MS0 predicts that Sc3Se2S [Immm, no. 71] (+2% uniaxial strain along [001]) has a mean atomic volume of 19.9 Å3/atom.